DFT results

crystal  space group  functional  result
Na₂TeI₆  No. 148  HSE06  calculated bandgap energy 2.57 eV
Ir₄CaSi₃  No. 123  r²SCAN  unscreened Drude ħω_p 5.15 eV; unscreened plasma energy (minimum over polarisation directions) 4.70 eV; lowest plasmon energy 21.16 eV; opaque-surface solar absorptance α_sol 42 %; daylight transmittance of a 10 nm film 31 %; width of the energy range where the principal components of Re ε differ in sign 0.00 eV
C₁₅H₁₆N₂O₅S  No. 2  r2SCAN+rVV10  n-type DOS effective mass 13 m_0; N_C (300 K) 1.2e+21 cm^-3; energy offset of the second conduction band from the first 0.00 eV; effective mass of a hole (m*_h) 38 m_0; valence band DOS mass 14 m_0; effective DOS N_v (T = 300 K) 1.3e+21 cm^-3
lead titanium oxide  No. 14  r²SCAN  m_e* 0.99 m_0
NiLaSi  No. 14  r²SCAN  ΔE_f -0.76 eV per atom
Al₂SeO₆  No. 58  r²SCAN  m_e* 0.74 m_0
C₆H₁₄CuN₂O₅  No. 15  HSE06  calculated bandgap energy 4.27 eV
Zn₃Au₂La₃  No. 63  r²SCAN  Zn 3d orbital occupancy per atom 9.9; DOS-weighted average of E − E_F over occupied Zn 3d states -7.40 eV
NiNdGe₃  No. 65  r²SCAN  unscreened Drude ħω_p 3.95 eV; unscreened plasma energy (minimum over polarisation directions) 2.45 eV; lowest plasmon energy 15.86 eV; opaque-surface solar absorptance α_sol 45 %; daylight transmittance of a 10 nm film 23 %; width of the energy range where the principal components of Re ε differ in sign 0.00 eV
C₁₁H₁₃NO  No. 4  r2SCAN+rVV10  K/G 2.22; longitudinal wave speed c_L 3.82 km s⁻¹; transverse sound velocity 2.03 km s⁻¹; average sound speed v_avg 2.26 km s⁻¹; T_D 330 K; minimum lattice contribution to the thermal conductivity 1.0 W/(m K)
LaPd2AlSn  P4/nmm  r²SCAN  400–700 nm absorption cross section per volume of a sphere in water in the small-particle limit 27 μm²/μm³; 700–1350 nm absorption cross section per volume of a sphere in water in the small-particle limit 4.7 μm²/μm³
Ga₄AuTi₅  No. 123  r²SCAN  Ti 3d orbital occupancy per atom 3.0; DOS-weighted average of E − E_F over occupied Ti 3d states -1.50 eV; Au 5d orbital occupancy per atom 9.6; DOS-weighted average of E − E_F over occupied Au 5d states -5.33 eV; Ga 4s orbital occupancy per atom 1.1; DOS-weighted average of E − E_F over occupied Ga 4s states -6.97 eV
WPt9Zn2  P4/mmm  r²SCAN  real part of the dielectric function at 633 nm -5.4; ε_2 at 633 nm 48
CsTi(C₂O₄)₂·5H₂O  No. 11  r2SCAN+U+rVV10  avg. Bader charge (Cs) 0.91 e; avg. Bader charge (Ti) 2.14 e; avg. Bader charge (H) 0.64 e; avg. Bader charge (C) 1.75 e; avg. Bader charge (O) -1.27 e
IrPS  No. 198  r²SCAN  V_zz at the P nucleus 10.5 ×10²¹ V/m²; η_Q(P) 0.00; V_zz at the S nucleus 6.63 ×10²¹ V/m²; η_Q(S) 0.00; S quadrupolar coupling constant C_Q (absolute value) 11.1 MHz; maximum sulfur nuclear quadrupole resonance (NQR) frequency 5.56 MHz
TiCrAgS₄  No. 8  r²SCAN  antiferromagnetic transition temperature 22 K; mean-field ordering temperature 53 K; Curie–Weiss temperature 27 K; spin wave (SW) bandwidth W_SW 20 meV; spin-wave velocity along the fastest direction 1.9 km s⁻¹; lowest magnon velocity 0.47 km s⁻¹
Ga₇NiLa₂  No. 99  r²SCAN  reflectance dip wavelength 400 nm; dip reflectance 55 %
SrLaZnGa  F-43m  r²SCAN  Ga 4s orbital occupancy per atom 1.4; DOS-weighted average of E − E_F over occupied Ga 4s states -5.83 eV; Ga 4p orbital occupancy per atom 2.7; DOS-weighted average of E − E_F over occupied Ga 4p states -1.22 eV
C14H12CoN4O2  C2/c  r2SCAN+rVV10 shifted to the HSE06 gap  absorption threshold for vertical transitions at α = 1 μm⁻¹ 4.26 eV; calculated absorption threshold measured from the band-gap energy 0.26 eV; absorption threshold for vertical transitions at α = 10 μm⁻¹ 5.85 eV; direct absorption coefficient at 589 nm 0.00 per μm; ideal solar conversion efficiency of a 0.5 micron thick PV cell without phonon-assisted absorption 0.0 %
Ag₃K₇O₈  No. 1  r²SCAN  total magnetic moment per atom 0.00 μB/atom
V6PdSb  Pm-3  r²SCAN  total magnetic moment per atom 0.00 μB/atom
Ba₅Ta₂O₁₁  No. 15  r²SCAN  hole mass along the b-axis 2.7 m_0; hole effective mass along [100] 3.2 m_0
GaY₇S₅  No. 63  r²SCAN  maximum ρλ over the transport axes 34.8 ×10⁻¹⁶ Ω m²
C₃₂H₃₄Cl₄O₆W₂  No. 2  r2SCAN+rVV10  ΔE_f -0.18 eV per atom
BiCrO4F  C2/m  r²SCAN  O 2p orbital occupancy per atom 4.7; mean energy of the filled oxygen 2p states measured from the valence band edge -2.26 eV; F 2p orbital occupancy per atom 5.6; mean energy of the filled fluorine 2p states measured from the valence band edge -2.77 eV
Mg₂Rb₂HF₅  No. 123  r²SCAN  avg. Bader charge (Rb) 0.87 e; avg. Bader charge (Mg) 1.78 e; avg. Bader charge (H) -0.79 e; avg. Bader charge (F) -0.90 e
La3Mg2RuO9  P21/c  r²SCAN  n-type DOS effective mass 10 m_0; N_C (300 K) 8.2e+20 cm^-3; energy offset of the next same-spin conduction band 0.00 eV; effective mass of a hole (m*_h) 18 m_0; valence band DOS mass 10 m_0; effective DOS N_v (T = 300 K) 8.2e+20 cm^-3
GaCo₅S₈  No. 216  r²SCAN  Co 3d orbital occupancy per atom 7.7; mean energy of the filled cobalt 3d states measured from the valence band edge -2.30 eV; Ga 4s orbital occupancy per atom 1.0; mean energy of the filled gallium 4s states measured from the valence band edge -8.98 eV; Ga 4p orbital occupancy per atom 1.7; S 3p orbital occupancy per atom 4.6
Zn₈Ag₃Y₃  No. 71  r²SCAN  elastic stiffness constant C11 144 GPa; elastic stiffness constant C12 76.4 GPa; elastic stiffness constant C13 43.6 GPa; elastic stiffness constant C22 115 GPa; elastic stiffness constant C23 67.8 GPa; elastic stiffness constant C33 147 GPa
KZn4Sb3O12  R3  r²SCAN  ab-plane effective electron mass 0.30 m_0; electron effective mass along [001] 0.29 m_0
Sn₂Ga₃CuY₃  No. 189  r²SCAN  Ga 4p orbital occupancy per atom 2.2; DOS-weighted average of E − E_F over occupied Ga 4p states -3.35 eV; Sn 5s orbital occupancy per atom 1.3; DOS-weighted average of E − E_F over occupied Sn 5s states -7.83 eV; Sn 5p orbital occupancy per atom 2.9; DOS-weighted average of E − E_F over occupied Sn 5p states -2.68 eV
Mn₃NiY₄O₁₂  No. 2  r2SCAN+U  Mn–O nearest-neighbor distance 1.90 Å; Ni–O nearest-neighbor distance 2.02 Å; Y–O nearest-neighbor distance 2.23 Å